First-principles data

C28H22N4O2 in P-1 by r2SCAN+rVV10 → bulk modulus K 13 GPa
Ti4Ni3Ga in R-3m by r2SCAN meta-GGA → bulk modulus K 154 GPa
monoclinic Ba2SiSe2S2 in P2_1/m by r2SCAN+rVV10 → bulk modulus K 32 GPa
trigonal GaInMgF6 in P312 by r2SCAN meta-GGA → bulk modulus K 42 GPa
tetragonal Pd7Fe in I4/mmm by r2SCAN meta-GGA → bulk modulus K 185 GPa
monoclinic PdZn2F8 in C2/m by r2SCAN meta-GGA → bulk modulus K 81 GPa
trigonal Al2Cu3PdZr2 in P3m1 by r2SCAN meta-GGA → bulk modulus K 142 GPa
trigonal Ga2Pt2MgSc in P-3m1 by r2SCAN meta-GGA → bulk modulus K 123 GPa
HoZnSn2 in P4/nmm by r2SCAN meta-GGA → bulk modulus K 69 GPa
orthorhombic Co2Ca3O7 in Cmc2_1 by r2SCAN+U → bulk modulus K 150 GPa
triclinic RhSi3As2 in P1 by r2SCAN meta-GGA → bulk modulus K 113 GPa
monoclinic C8H12I2 in C2/c by r2SCAN+rVV10 → bulk modulus K 9 GPa
tetragonal MnRbSb in P4/nmm by r2SCAN+rVV10 → bulk modulus K 25 GPa
alpha-Al3Y by r2SCAN meta-GGA → bulk modulus K 74 GPa
rhombohedral Hf7Ba2O16 in R-3 by r2SCAN meta-GGA → bulk modulus K 197 GPa
tetragonal Al2Pd9Mg in P4/mmm by r2SCAN meta-GGA → bulk modulus K 166 GPa